According to r²SCAN, scandium orthoniobate (I41/a, #88) has an orientationally averaged effective hole mass (harmonic average) of 1.848 m_0.

At the r2SCAN+D3(BJ) level, a 2D slab of brucite MgH2O2 (P-3m1, #164) (1 ML) shows an orientationally averaged effective hole mass (harmonic average) of 1.132 m_0.